First-principles data

formula; case; theory; remark; ground-state intrinsic atomic orbital (IAO) charge on the oxygen atom [e]
SiO₂ on (110) silicon; "O atom (bonded to 2 Si at 1.61 to 1.62 Å with an angle of 153°; 2.5 Å from the defect's centre; 4.9 Å into the amorphous SiO2 from the interface) at an O vacancy (charge 0; 5.5 Å into the amorphous SiO2 from the interface) in a stack"; HSE; one small model of the interface; -0.92
HfO₂/SiO₂:N/Si(001); "O atom (bonded to 4 Hf at 2.04 to 2.25 Å; 4.5 Å into the amorphous HfO2 from the SiO2/HfO2 interface nearest the channel's upper face) in a stack"; HSE; one small model of the interface; -0.74